Calculated properties

wurtzite AlN in P63mc, Cr on Al's site, charge -1, spin 2, about C3v symmetry, nucleus: Al with 4 N at 1.88 to 1.90 Å, 5.36 Å from the atom with the most spin, mean of 6 alike by DD-PBE0 on HSE06 geometries (remark: the isotropic part lacks core polarization) => isotropic ²⁷Al hyperfine coupling a 0.30 MHz, axial ²⁷Al hyperfine coupling b (A∥ = a + 2b) 0.14 MHz
α-Al2O3 in R-3c, C on O's site next to Ca on Al's site, charge -1, spin 1, about C1 symmetry, nucleus: Al with 5 O at 1.87 to 2.03 Å and 1 C at 1.91 Å, 1.91 Å from the atom with the most spin by HSE06 hybrid DFT (remark: the isotropic part lacks core polarization) => isotropic ²⁷Al hyperfine coupling a -31.8 MHz, axial ²⁷Al hyperfine coupling b (A∥ = a + 2b) 1.04 MHz